DFT results

Within B3LYP, a Sn_{Mg}⁰ center in Mg4SnSiO8 (F-43m, #216) (supercell size: 28 atoms) (remark: doubtful) is found to have a theoretical maximum gap around the Fermi energy of 2.248 eV.

A Te_{Se} center in a sheet of GaSe (sublattice concentration 1/18) was studied in HSE06@PBE, where its theoretical maximum gap around the Fermi energy equals 2.736 eV and its theoretical E_LUMO − E_HOMO equals 2.736 eV.

HfZr3O8 (Pmm2, #25) was studied in PBE0, where its theoretical maximum gap around the Fermi energy equals 6.546 eV and its theoretical E_LUMO − E_HOMO equals 6.546 eV.

InAl3O6 (R3, #146) was studied in rSCAN, where its theoretical maximum gap around the Fermi energy equals 4.440 eV and its theoretical E_LUMO − E_HOMO equals 4.440 eV.